[transition-state theory on r²SCAN+rVV10] clean W(110) surface, reaction Mo(CO)6 → Mo(CO)5* + CO* at a full inhibitor layer of bis(dimethylamino)dimethylsilane (bound by SiMe2(NMe2)2 → SiC4H12N* + C2H6N*; 1.3 per nm²), less one molecule per cell,, 1.48 nm² supercell, gas pressure 10 Pa (remark: not checked against measurements; an unconfirmed saddle; with estimated vibrations): log10 of the site-normalised net rate (s⁻¹) at 150 °C, parallel reactions not considered = 4.2, log10 of the site-normalised net rate (s⁻¹) at 250 °C, parallel reactions not considered = 4.1, log10 of the site-normalised net rate (s⁻¹) at 350 °C, parallel reactions not considered = 4.1
[transition-state theory on r²SCAN+rVV10] a-SiO2 (4.1 OH/nm²), reaction [C2H3O2]* + Zr(NMe2)4 → NMe2* + [C2H3O2]Zr(NMe2)3 (Zr(NMe2)4 = tetrakis(dimethylamido)zirconium) at a full inhibitor layer of acetic acid (bound by AcOH + OH* → C2H3O2* + H2O; 3.4 per nm²), less one molecule per cell,, 1.45 nm² supercell, gas pressure 10 Pa (remark: not checked against measurements; an unconfirmed saddle; one patch of a glass that a learned potential made; the slab has a lower form; with estimated vibrations): log10 of the site-normalised net rate (s⁻¹) at 150 °C, parallel reactions not considered = 1.9, log10 of the site-normalised net rate (s⁻¹) at 250 °C, parallel reactions not considered = 0.5, log10 of the site-normalised net rate (s⁻¹) at 350 °C, parallel reactions not considered = -0.4
[transition-state theory on rev-vdW-DF2//r²SCAN+rVV10] β-Si3N4(0001) with 6.0 OH and 6.0 NH per nm², reaction O-H* + Hf(MeCp)2Me(OMe) → O-Hf(MeCp)2Me* + MeOH (Hf(MeCp)2Me(OMe) = methoxo(methyl)bis(methylcyclopentadienyl)hafnium), 1.50 nm² cell, gas at 10 Pa (remark: this method missed its lab check on sticking probabilities; the slab has a lower form): log10 of the site-normalised net rate (s⁻¹) at 150 °C, parallel reactions not considered = -3.8, log10 of the site-normalised net rate (s⁻¹) at 250 °C, parallel reactions not considered = -4.0, log10 of the site-normalised net rate (s⁻¹) at 350 °C, parallel reactions not considered = -4.1, log10 of the site-normalised net rate (s⁻¹) at 450 °C, parallel reactions not considered = -4.2
[transition-state theory on rev-vdW-DF2//r²SCAN+rVV10] bare Ru(0001), reaction [C11H19O2]* + Ru(tmm)(CO)3 → [C11H19O2]Ru(tmm)(CO)2* + CO (Ru(tmm)(CO)3 = tricarbonyl(trimethylenemethane)ruthenium) at a full inhibitor layer of 2,2,6,6-tetramethyl-3,5-heptanedione (enol) (bound by Hthd → C11H19O2* + ½ H2; 1.9 per nm²), 1.57 nm² cell, gas at 10 Pa (remark: not checked against measurements; an unconfirmed saddle; with estimated vibrations): log10 of the site-normalised net rate (s⁻¹) at 150 °C, parallel reactions not considered = -20.1, log10 of the site-normalised net rate (s⁻¹) at 250 °C, parallel reactions not considered = -16.5, log10 of the site-normalised net rate (s⁻¹) at 350 °C, parallel reactions not considered = -14.0